Calculated properties

trigonal Ga₂Al₂NP₃ in P3m1, trigonal, N_Al[0] (next to 4 P), supercell size: 32 atoms by SOGGA11-X => calculated gap between filled and empty levels 0.000 eV
orthorhombic CoTeBr in Pmmn, orthorhombic, v_Br[0], supercell size: 24 atoms, reference: pure elements by r2SCAN+rVV10 (remark: doubtful) => formation energy 2.24 eV